Calculated properties

RPBE predicts that Ru solute at the Σ5 (210)[001] STGB in bcc Mo (solute coverage 1.13 atoms/nm²) (remark: the same calculation in r2SCAN missed its lab check) has a segregation energy from its most stable site in bulk Mo (negative if bound) (most stable site) of -0.90 eV.